Simulation summary

RbKAl2Br8 (Cmmm) was studied in HSE06+D3(BJ), where its theoretical smallest direct gap equals 3.381 eV.

3R-molybdenum disulfide (R3m) (at 1 GPa) was studied in GW (G₀W₀@PBEsol), where its theoretical smallest direct gap equals 2.297 eV.

Within optB86b-vdW, Bi3SbS6 (R-3m) is found to have a theoretical smallest direct gap of 0.433 eV.

SnGe3Si2N8 (Pm) (+1.5% biaxial strain in (001), no Poisson relaxation) was studied in HSE06@PBE, where its theoretical smallest direct gap equals 3.781 eV.

Ti2ZrHfO8 (Pmmm) was studied in PBE, where its theoretical smallest direct gap equals 1.914 eV.

Within PBE, B4SbP3 (P-43m) (+3% biaxial strain in (110), no Poisson relaxation) is found to have a theoretical smallest direct gap of 0.740 eV.

Within r2SCAN+rVV10, ordered MoS0.25Se1.75 (Pm) (+3% biaxial strain in (001), no Poisson relaxation) is found to have a theoretical smallest direct gap of 1.086 eV.

Within mBJ, TiHfCa3O7 (I4mm) is found to have a theoretical smallest direct gap of 3.184 eV.